DFT results

Calculations on S on As's site next to Si on As's site in zinc-blende GaAs (space group F-43m) (charge 0, atom: S with 4 Ga at 2.46 to 2.54 Å, part of the defect) with r2SCAN yield a QTAIM atomic charge of S in the ground state of -0.87 e.